Relaxed structures from a DFT study of these cases:
- C on Si's site with added H near the interface of pseudomorphic Si0.75Ge0.25 on Si(001)
- C on Si's site near the interface of pseudomorphic Si0.75Ge0.25 on Si(001)

They can include metastable forms and reference structures, such as a clean host or a free molecule. Learned potentials proposed many of the starting structures, and made any amorphous part.

A periodic cell (CGe30HSi209, charge +1), relaxed in r2SCAN:
241
Lattice="12.174 0 0 0 12.174 0 0 0 32.9198" pbc="T T T"
Si 7.925 0.602 0.696
Si 11.573 1.86 0.699
Si 3.047 3.037 0.716
Si 6.689 4.29 0.696
Ge 10.352 5.48 0.722
Si 1.839 6.694 0.716
Si 5.478 7.932 0.712
Ge 9.129 9.141 0.721
Ge 0.636 10.316 0.697
Si 4.277 11.571 0.721
Ge 0.026 0.034 2.095
Si 3.671 1.222 2.089
Ge 7.322 2.447 2.09
Si 10.981 3.639 2.113
Si 2.421 4.858 2.065
Si 6.119 6.115 2.06
Si 9.764 7.317 2.126
Si 1.247 8.492 2.117
Si 4.87 9.747 2.095
Si 8.49 10.984 2.1
Ge 4.263 5.504 3.443
Si 7.925 6.716 3.443
Si 1.876 0.618 3.478
Si 5.484 1.802 3.469
Si 9.175 3.032 3.485
Si 0.62 4.282 3.464
Si 11.597 7.904 3.482
Si 3.057 9.151 3.48
Si 6.684 10.362 3.47
Ge 10.327 11.575 3.51
Si 3.633 7.329 4.846
Si 7.315 8.525 4.796
Si 11.006 9.719 4.843
Si 2.491 10.993 4.847
Si 6.104 0.011 4.854
Si 9.734 1.249 4.908
Ge 1.225 2.445 4.877
Ge 4.888 3.635 4.88
Ge 8.549 4.883 4.858
Si 0.027 6.086 4.857
Si 7.9 0.646 6.242
Si 10.405 5.471 6.247
Si 1.845 6.691 6.228
Ge 5.5 7.894 6.21
Ge 9.159 9.095 6.201
Ge 0.656 10.369 6.249
Si 4.285 11.638 6.233
Si 11.551 1.836 6.279
Si 3.052 3.055 6.287
Si 6.723 4.261 6.269
Si 0.024 0.04 7.649
Si 7.316 2.452 7.636
Si 10.971 3.664 7.647
Si 2.452 4.883 7.619
Si 6.105 6.064 7.63
Si 9.758 7.263 7.603
Si 1.262 8.496 7.612
Ge 4.905 9.791 7.613
Ge 8.556 10.977 7.626
Si 3.691 1.261 7.656
Si 1.862 0.628 8.998
Si 5.508 1.905 9.041
Si 9.133 3.051 9.009
Si 0.641 4.268 8.994
Si 4.28 5.448 8.987
Si 7.945 6.672 8.954
Ge 11.583 7.929 8.997
Si 6.726 10.358 9.017
Si 10.393 11.597 9.023
Ge 3.07 9.116 9.052
Ge 6.133 0.036 10.385
Si 9.742 1.234 10.371
Si 1.278 2.456 10.357
Si 8.514 4.886 10.354
Si 0.068 6.086 10.364
Ge 7.348 8.5 10.38
Si 10.979 9.782 10.396
Si 2.407 10.976 10.38
Si 4.93 3.734 10.455
Ge 3.766 7.23 10.477
Ge 11.608 1.808 11.741
Ge 10.362 5.539 11.709
Si 7.939 0.707 11.788
Si 3.086 3.019 11.755
Si 6.729 4.528 11.849
Si 1.837 6.688 11.783
Si 9.159 9.21 11.756
Si 0.623 10.349 11.762
Ge 4.263 11.504 11.766
Si 5.685 7.677 11.885
C 6.387 6.16 12.923
Si 3.628 1.189 13.141
Si 7.305 2.577 13.116
Si 2.396 4.828 13.108
Si 9.684 7.359 13.095
Si 1.218 8.517 13.118
Si 8.513 11.017 13.139
Ge 10.944 3.673 13.155
Ge 4.929 9.594 13.175
Si 0.008 12.137 13.155
H 5.511 5.854 13.544
Si 7.762 6.656 14.26
Si 1.827 0.561 14.509
Ge 5.481 1.828 14.498
Si 9.091 3.073 14.54
Ge 11.522 7.946 14.498
Si 3.007 9.099 14.524
Si 6.724 10.364 14.537
Si 10.345 11.56 14.504
Si 0.609 4.246 14.559
Si 3.839 5.34 14.832
Si 8.427 4.925 15.799
Si 7.267 8.456 15.789
Ge 9.706 1.215 15.899
Ge 1.207 2.39 15.916
Ge 12.144 6.08 15.925
Si 10.919 9.768 15.909
Si 2.423 10.93 15.891
Si 6.077 12.155 15.909
Si 4.859 3.612 15.966
Si 3.592 7.338 15.961
Si 10.24 5.483 17.241
Si 9.08 9.084 17.213
Si 7.867 0.59 17.291
Si 11.528 1.82 17.311
Si 3.012 3.032 17.332
Si 6.689 4.288 17.271
Si 1.781 6.69 17.346
Si 5.483 7.908 17.251
Si 0.585 10.353 17.26
Si 4.241 11.554 17.256
Si 7.286 2.439 18.627
Si 10.902 3.668 18.618
Si 6.066 6.095 18.64
Si 9.707 7.307 18.624
Si 4.857 9.733 18.621
Si 8.486 10.915 18.608
Si 12.154 12.164 18.645
Si 3.647 1.19 18.653
Si 2.415 4.866 18.677
Si 1.189 8.549 18.658
Si 1.803 0.606 20.005
Si 5.468 1.828 20.003
Si 9.104 3.04 20.001
Si 0.559 4.266 19.999
Si 4.25 5.482 20.015
Si 7.894 6.7 20.002
Si 11.531 7.909 19.998
Si 3.035 9.134 19.997
Si 6.676 10.337 19.996
Si 10.315 11.538 19.98
Si 9.717 1.2 21.345
Si 1.189 2.437 21.355
Si 4.855 3.651 21.367
Si 8.502 4.869 21.361
Si 12.15 6.092 21.365
Si 3.636 7.31 21.368
Si 7.284 8.521 21.368
Si 10.933 9.735 21.363
Si 2.427 10.957 21.365
Si 6.078 12.171 21.357
Si 7.9 0.603 22.722
Si 11.541 1.816 22.715
Si 3.02 3.048 22.718
Si 6.682 4.26 22.728
Si 10.327 5.478 22.725
Si 1.808 6.698 22.724
Si 5.462 7.914 22.73
Si 9.112 9.128 22.729
Si 0.593 10.346 22.718
Si 4.252 11.57 22.723
Si 3.638 1.223 24.081
Si 7.295 2.432 24.084
Si 10.942 3.647 24.08
Si 2.42 4.872 24.084
Si 6.075 6.088 24.089
Si 9.726 7.303 24.089
Si 1.205 8.524 24.086
Si 4.86 9.744 24.087
Si 8.511 10.957 24.09
Si 12.162 12.172 24.082
Si 1.815 0.612 25.444
Si 5.467 1.828 25.443
Si 9.12 3.041 25.447
Si 0.596 4.261 25.444
Si 4.248 5.479 25.446
Si 11.554 7.914 25.448
Si 3.033 9.135 25.445
Si 10.34 11.566 25.45
Si 7.903 6.695 25.451
Si 6.686 10.349 25.45
Si 6.078 0.004 26.808
Si 9.735 1.22 26.813
Si 1.212 2.439 26.808
Si 4.864 3.654 26.806
Si 8.514 4.867 26.81
Si 12.166 6.088 26.809
Si 3.645 7.308 26.805
Si 7.3 8.523 26.81
Si 10.951 9.742 26.811
Si 2.429 10.963 26.807
Si 7.905 0.611 28.17
Si 11.564 1.832 28.174
Si 3.041 3.047 28.17
Si 6.688 4.26 28.172
Si 10.341 5.477 28.171
Si 1.822 6.7 28.168
Si 5.474 7.913 28.165
Si 9.126 9.135 28.173
Si 0.607 10.352 28.169
Si 4.254 11.57 28.172
Si 0.006 0.005 29.531
Si 3.653 1.225 29.536
Si 7.3 2.435 29.536
Si 10.958 3.658 29.541
Si 2.438 4.877 29.53
Si 6.08 6.088 29.53
Si 9.734 7.304 29.529
Si 1.221 8.528 29.531
Si 4.872 9.74 29.525
Si 8.521 10.964 29.535
Si 1.83 0.614 30.897
Si 5.478 1.83 30.905
Si 9.127 3.043 30.897
Si 0.619 4.27 30.896
Si 4.258 5.484 30.901
Si 7.905 6.7 30.888
Si 11.566 7.912 30.883
Si 3.055 9.13 30.892
Si 6.693 10.353 30.892
Si 10.353 11.577 30.89
Si 8.503 4.871 32.244
Si 7.282 8.521 32.248
Si 10.959 9.741 32.227
Si 2.478 10.966 32.245
Si 6.094 0.001 32.265
Si 9.75 1.223 32.265
Si 1.227 2.443 32.259
Si 4.864 3.658 32.268
Si 0.026 6.104 32.253
Si 3.657 7.31 32.27

A periodic cell (CGe30HSi209, net moment 1 μB), relaxed in r2SCAN:
241
Lattice="12.174 0 0 0 12.174 0 0 0 32.9198" pbc="T T T"
Si 7.926 0.598 0.697
Si 11.573 1.856 0.699
Si 3.048 3.033 0.716
Si 6.69 4.286 0.696
Ge 10.354 5.477 0.722
Si 1.84 6.69 0.716
Si 5.478 7.928 0.713
Ge 9.13 9.137 0.721
Ge 0.637 10.313 0.698
Si 4.278 11.567 0.721
Ge 0.028 0.031 2.096
Si 3.673 1.218 2.089
Ge 7.324 2.444 2.091
Si 10.983 3.635 2.114
Si 2.424 4.854 2.066
Si 6.12 6.111 2.062
Si 9.766 7.313 2.127
Si 1.248 8.489 2.118
Si 4.872 9.743 2.096
Si 8.491 10.981 2.101
Ge 4.266 5.501 3.446
Si 7.927 6.712 3.445
Si 1.88 0.613 3.479
Si 5.485 1.798 3.471
Si 9.178 3.03 3.485
Si 0.623 4.278 3.465
Si 11.599 7.9 3.483
Si 3.059 9.147 3.482
Si 6.686 10.358 3.472
Ge 10.33 11.571 3.512
Si 3.636 7.326 4.849
Si 7.318 8.522 4.798
Si 11.011 9.716 4.845
Si 6.107 0.007 4.856
Si 9.739 1.248 4.908
Ge 1.232 2.441 4.877
Ge 4.891 3.631 4.883
Ge 8.553 4.881 4.86
Si 0.032 6.083 4.859
Si 2.494 10.989 4.85
Si 7.905 0.645 6.241
Si 10.411 5.467 6.249
Si 1.849 6.687 6.233
Ge 5.504 7.891 6.214
Ge 9.163 9.092 6.202
Si 4.288 11.635 6.238
Si 11.558 1.832 6.279
Si 3.056 3.052 6.292
Si 6.728 4.258 6.271
Ge 0.66 10.364 6.255
Si 7.321 2.448 7.639
Si 10.981 3.659 7.646
Si 2.457 4.88 7.625
Si 6.109 6.061 7.633
Si 9.766 7.261 7.603
Si 1.269 8.491 7.619
Ge 4.908 9.789 7.617
Ge 8.563 10.978 7.624
Si 0.03 0.038 7.653
Si 3.695 1.259 7.663
Si 1.865 0.628 9.006
Si 5.513 1.908 9.047
Si 9.144 3.047 9.005
Si 0.646 4.265 9
Si 4.286 5.447 8.993
Si 7.953 6.67 8.953
Ge 11.589 7.922 9.004
Si 6.732 10.364 9.014
Si 10.398 11.594 9.025
Ge 3.077 9.112 9.061
Si 8.53 4.882 10.347
Ge 6.136 0.036 10.389
Si 9.746 1.231 10.374
Si 1.285 2.456 10.367
Si 0.082 6.082 10.374
Ge 7.364 8.509 10.369
Si 10.99 9.782 10.399
Si 2.414 10.975 10.385
Si 4.938 3.736 10.465
Ge 3.779 7.228 10.489
Ge 11.608 1.81 11.748
Ge 10.371 5.533 11.713
Si 7.94 0.712 11.793
Si 3.087 3.038 11.768
Si 6.75 4.537 11.839
Si 1.855 6.668 11.796
Si 9.169 9.211 11.757
Si 0.633 10.344 11.77
Ge 4.266 11.506 11.776
Si 5.714 7.682 11.873
C 6.44 6.177 12.883
Si 3.628 1.195 13.146
Si 7.287 2.578 13.119
Si 2.39 4.823 13.147
Si 9.706 7.362 13.095
Si 1.239 8.512 13.121
Si 8.517 11.018 13.14
Ge 10.924 3.663 13.17
Ge 4.938 9.586 13.175
Si 0.013 12.136 13.158
H 5.562 5.881 13.515
Si 7.783 6.659 14.242
Si 1.827 0.566 14.515
Ge 5.47 1.843 14.513
Si 9.07 3.069 14.536
Si 0.601 4.241 14.529
Ge 11.542 7.942 14.501
Si 3.025 9.089 14.538
Si 6.728 10.364 14.54
Si 10.347 11.56 14.507
Si 3.934 5.371 14.78
Si 8.424 4.929 15.794
Si 7.269 8.448 15.782
Ge 9.703 1.217 15.901
Ge 1.211 2.404 15.915
Ge 12.16 6.07 15.922
Si 10.924 9.765 15.906
Si 2.424 10.928 15.888
Si 6.072 12.158 15.907
Si 4.832 3.621 15.976
Si 3.582 7.317 15.966
Si 10.247 5.484 17.228
Si 5.473 7.909 17.236
Si 9.079 9.081 17.206
Si 7.863 0.59 17.29
Si 11.533 1.824 17.305
Si 3.03 3.018 17.335
Si 6.68 4.282 17.254
Si 1.793 6.71 17.344
Si 0.586 10.351 17.262
Si 4.237 11.553 17.26
Si 7.28 2.443 18.623
Si 10.898 3.669 18.614
Si 6.064 6.094 18.626
Si 9.706 7.303 18.618
Si 4.855 9.728 18.616
Si 8.482 10.912 18.603
Si 12.151 12.165 18.642
Si 3.629 1.182 18.663
Si 2.413 4.865 18.663
Si 1.174 8.544 18.664
Si 1.797 0.593 20.013
Si 5.461 1.826 19.997
Si 9.1 3.039 19.996
Si 0.561 4.267 19.988
Si 4.246 5.481 20.004
Si 7.888 6.698 19.992
Si 11.522 7.915 20.002
Si 3.027 9.133 19.994
Si 6.671 10.337 19.992
Si 10.312 11.537 19.976
Si 9.714 1.201 21.342
Si 1.184 2.437 21.35
Si 4.853 3.652 21.36
Si 8.499 4.87 21.355
Si 12.147 6.09 21.359
Si 3.634 7.308 21.36
Si 7.282 8.519 21.362
Si 10.923 9.736 21.366
Si 2.419 10.949 21.37
Si 6.075 12.172 21.354
Si 7.898 0.603 22.72
Si 11.539 1.816 22.712
Si 3.017 3.048 22.711
Si 6.679 4.26 22.723
Si 10.325 5.477 22.72
Si 1.805 6.697 22.718
Si 5.459 7.914 22.725
Si 9.104 9.129 22.73
Si 0.587 10.34 22.721
Si 4.248 11.568 22.72
Si 3.636 1.223 24.076
Si 7.293 2.433 24.081
Si 10.939 3.647 24.077
Si 2.418 4.872 24.079
Si 6.073 6.087 24.085
Si 9.723 7.302 24.086
Si 1.2 8.52 24.086
Si 4.858 9.743 24.084
Si 8.507 10.958 24.09
Si 12.159 12.172 24.08
Si 1.813 0.611 25.44
Si 5.465 1.828 25.44
Si 9.118 3.04 25.445
Si 0.594 4.26 25.44
Si 4.247 5.478 25.443
Si 7.901 6.693 25.448
Si 11.551 7.91 25.448
Si 3.031 9.133 25.442
Si 6.682 10.349 25.45
Si 10.337 11.565 25.448
Si 6.076 0.004 26.807
Si 9.733 1.219 26.812
Si 1.211 2.438 26.806
Si 4.862 3.653 26.804
Si 8.512 4.866 26.809
Si 12.164 6.085 26.808
Si 3.644 7.307 26.802
Si 7.299 8.522 26.808
Si 10.95 9.74 26.809
Si 2.428 10.962 26.804
Si 7.904 0.61 28.169
Si 11.563 1.83 28.172
Si 3.04 3.046 28.168
Si 6.687 4.258 28.17
Si 10.34 5.474 28.171
Si 1.822 6.698 28.166
Si 5.473 7.911 28.164
Si 9.125 9.132 28.171
Si 0.606 10.35 28.167
Si 4.253 11.568 28.17
Si 0.005 0.003 29.53
Si 3.652 1.223 29.535
Si 7.299 2.433 29.535
Si 10.957 3.655 29.541
Si 2.437 4.875 29.529
Si 6.079 6.086 29.529
Si 9.734 7.302 29.528
Si 1.22 8.526 29.53
Si 4.871 9.738 29.523
Si 8.52 10.961 29.533
Si 1.83 0.611 30.897
Si 5.477 1.827 30.905
Si 9.127 3.04 30.897
Si 0.619 4.267 30.895
Si 4.258 5.481 30.901
Si 7.905 6.697 30.888
Si 11.566 7.909 30.882
Si 3.055 9.127 30.891
Si 6.693 10.35 30.891
Si 10.353 11.574 30.889
Si 8.503 4.868 32.244
Si 7.282 8.518 32.248
Si 10.96 9.738 32.227
Si 2.479 10.963 32.245
Si 9.75 1.22 32.265
Si 1.228 2.44 32.26
Si 4.865 3.655 32.268
Si 0.027 6.101 32.252
Si 3.657 7.307 32.27
Si 6.094 12.172 32.265

A periodic cell (CGe30HSi209, charge -1), relaxed in r2SCAN:
241
Lattice="12.174 0 0 0 12.174 0 0 0 32.9198" pbc="T T T"
Si 7.93 0.599 0.697
Si 11.578 1.857 0.7
Si 3.052 3.034 0.716
Si 6.693 4.287 0.697
Ge 10.358 5.479 0.722
Si 1.844 6.691 0.717
Si 5.482 7.928 0.714
Ge 9.133 9.138 0.722
Ge 0.641 10.313 0.698
Si 4.282 11.567 0.721
Ge 0.035 0.033 2.097
Si 3.68 1.219 2.089
Ge 7.33 2.446 2.092
Si 10.99 3.638 2.114
Si 2.431 4.856 2.067
Si 6.126 6.112 2.063
Si 9.772 7.315 2.128
Si 1.255 8.491 2.119
Si 4.877 9.745 2.098
Si 8.497 10.983 2.103
Ge 4.272 5.502 3.448
Si 7.934 6.714 3.447
Si 1.888 0.615 3.479
Si 5.492 1.8 3.473
Si 9.186 3.034 3.485
Si 0.631 4.28 3.466
Si 11.607 7.903 3.485
Si 3.065 9.15 3.485
Si 6.692 10.36 3.474
Ge 10.336 11.574 3.514
Si 7.326 8.524 4.801
Si 11.02 9.719 4.848
Si 6.114 0.01 4.859
Si 9.748 1.254 4.908
Ge 1.243 2.443 4.877
Ge 4.9 3.633 4.886
Ge 8.561 4.883 4.863
Si 0.042 6.086 4.86
Si 3.644 7.328 4.852
Si 2.501 10.992 4.854
Si 7.914 0.653 6.24
Si 10.422 5.47 6.25
Si 1.858 6.69 6.237
Ge 5.512 7.895 6.218
Ge 9.172 9.096 6.205
Si 4.295 11.639 6.242
Si 11.571 1.835 6.278
Si 3.065 3.055 6.295
Si 6.737 4.262 6.276
Ge 0.669 10.366 6.26
Si 7.33 2.452 7.643
Si 10.997 3.66 7.644
Si 2.468 4.883 7.63
Si 6.119 6.065 7.637
Si 9.779 7.264 7.604
Si 1.28 8.494 7.626
Ge 4.915 9.792 7.622
Ge 8.575 10.987 7.621
Si 0.041 0.043 7.657
Si 3.704 1.263 7.669
Si 1.875 0.634 9.014
Si 9.162 3.047 8.998
Si 0.658 4.266 9.005
Si 4.296 5.449 8.999
Si 7.967 6.675 8.952
Ge 11.601 7.921 9.011
Si 6.745 10.375 9.009
Si 10.408 11.599 9.029
Si 5.521 1.914 9.056
Ge 3.088 9.109 9.073
Si 8.551 4.882 10.337
Ge 6.139 0.037 10.394
Si 9.751 1.234 10.378
Si 1.296 2.461 10.38
Si 0.1 6.082 10.385
Ge 7.38 8.522 10.358
Si 11.002 9.785 10.402
Si 2.424 10.978 10.391
Si 4.947 3.742 10.476
Ge 3.792 7.226 10.502
Ge 10.382 5.532 11.714
Si 7.941 0.718 11.798
Ge 11.611 1.814 11.753
Si 3.09 3.057 11.786
Si 6.779 4.547 11.824
Si 1.874 6.65 11.814
Si 9.18 9.216 11.756
Si 0.644 10.342 11.775
Ge 4.273 11.504 11.789
Si 5.748 7.683 11.86
C 6.508 6.193 12.831
Si 7.277 2.585 13.12
Si 9.723 7.366 13.093
Si 1.26 8.509 13.123
Si 8.518 11.02 13.14
Si 3.632 1.2 13.151
Ge 10.92 3.663 13.179
Si 2.419 4.829 13.199
Ge 4.945 9.572 13.176
Si 0.017 12.135 13.16
H 5.62 5.895 13.481
Si 7.801 6.662 14.222
Si 1.83 0.564 14.518
Ge 5.463 1.86 14.529
Si 9.06 3.068 14.532
Si 0.609 4.239 14.52
Ge 11.558 7.941 14.498
Si 6.729 10.362 14.541
Si 10.349 11.559 14.508
Si 3.038 9.072 14.553
Si 4.063 5.418 14.705
Si 8.411 4.93 15.787
Si 7.261 8.436 15.773
Ge 9.696 1.217 15.899
Ge 1.211 2.405 15.915
Ge 12.164 6.062 15.921
Si 10.923 9.759 15.904
Si 2.423 10.918 15.886
Si 6.063 12.158 15.903
Si 4.793 3.651 15.966
Si 3.571 7.273 15.957
Si 6.66 4.27 17.238
Si 10.24 5.481 17.217
Si 5.454 7.901 17.221
Si 9.072 9.072 17.197
Si 7.855 0.586 17.287
Si 11.531 1.82 17.301
Si 3.034 3.005 17.334
Si 1.792 6.713 17.344
Si 0.583 10.346 17.263
Si 4.232 11.546 17.261
Si 7.268 2.441 18.616
Si 10.89 3.666 18.607
Si 6.057 6.088 18.611
Si 9.699 7.297 18.613
Si 4.846 9.715 18.611
Si 8.473 10.905 18.597
Si 12.144 12.159 18.64
Si 3.615 1.172 18.666
Si 2.406 4.857 18.652
Si 1.158 8.536 18.67
Si 1.789 0.581 20.018
Si 5.452 1.817 19.994
Si 9.09 3.033 19.988
Si 0.557 4.262 19.981
Si 4.24 5.475 19.994
Si 7.877 6.691 19.983
Si 11.508 7.913 20.005
Si 3.016 9.126 19.992
Si 6.66 10.329 19.986
Si 10.303 11.53 19.972
Si 9.706 1.196 21.337
Si 1.177 2.431 21.346
Si 8.492 4.865 21.349
Si 6.068 12.164 21.349
Si 4.846 3.647 21.354
Si 12.14 6.084 21.354
Si 3.627 7.3 21.354
Si 7.274 8.512 21.357
Si 10.91 9.73 21.369
Si 2.407 10.936 21.371
Si 7.891 0.597 22.716
Si 11.532 1.81 22.708
Si 3.011 3.042 22.706
Si 6.672 4.255 22.717
Si 10.319 5.47 22.715
Si 1.799 6.69 22.713
Si 5.452 7.907 22.719
Si 9.093 9.125 22.73
Si 0.577 10.33 22.723
Si 4.241 11.561 22.715
Si 3.631 1.217 24.072
Si 7.288 2.428 24.076
Si 10.933 3.641 24.074
Si 2.413 4.866 24.076
Si 6.067 6.082 24.08
Si 9.717 7.296 24.082
Si 1.194 8.51 24.086
Si 4.852 9.737 24.081
Si 8.498 10.953 24.09
Si 12.153 12.166 24.077
Si 1.809 0.606 25.437
Si 5.46 1.823 25.436
Si 9.113 3.035 25.442
Si 0.589 4.254 25.437
Si 4.242 5.473 25.439
Si 7.895 6.688 25.445
Si 11.545 7.903 25.447
Si 3.026 9.128 25.44
Si 6.675 10.345 25.449
Si 10.332 11.56 25.446
Si 6.071 0 26.806
Si 9.73 1.215 26.81
Si 1.208 2.434 26.803
Si 4.859 3.649 26.801
Si 8.509 4.862 26.807
Si 12.16 6.079 26.807
Si 3.641 7.303 26.8
Si 7.296 8.518 26.806
Si 10.947 9.735 26.807
Si 2.425 10.957 26.801
Si 7.901 0.607 28.168
Si 11.56 1.827 28.171
Si 3.038 3.042 28.166
Si 6.684 4.254 28.169
Si 10.337 5.469 28.17
Si 1.819 6.694 28.164
Si 5.471 7.907 28.162
Si 9.123 9.129 28.17
Si 0.604 10.347 28.165
Si 4.249 11.566 28.169
Si 0.005 0.001 29.528
Si 3.652 1.221 29.534
Si 7.299 2.431 29.534
Si 10.957 3.652 29.54
Si 2.437 4.873 29.527
Si 6.079 6.083 29.529
Si 9.734 7.3 29.527
Si 1.221 8.524 29.528
Si 4.872 9.736 29.522
Si 8.52 10.959 29.532
Si 1.83 0.61 30.896
Si 5.478 1.825 30.904
Si 9.128 3.038 30.896
Si 0.62 4.266 30.895
Si 4.259 5.479 30.901
Si 7.905 6.696 30.888
Si 11.566 7.909 30.881
Si 3.056 9.126 30.89
Si 6.694 10.349 30.89
Si 10.354 11.573 30.888
Si 8.506 4.868 32.245
Si 7.285 8.518 32.248
Si 10.963 9.738 32.227
Si 2.482 10.963 32.245
Si 9.753 1.219 32.265
Si 1.231 2.44 32.259
Si 4.868 3.655 32.267
Si 0.031 6.101 32.252
Si 3.661 7.307 32.27
Si 6.098 12.172 32.264
